DFT results

At the r²SCAN level, normal spinel magnesium orthotitanate (T = 600 K) shows a frequency below which heat is carried (50%) of 115 cm-1 and a frequency below which heat is carried (90%) of 289 cm-1.
According to r²SCAN, Li2PdP2O7 (space group Imma) (at 600 K) has a frequency below which heat is carried (50%) of 58 cm-1 and a frequency below which heat is carried (90%) of 233 cm-1.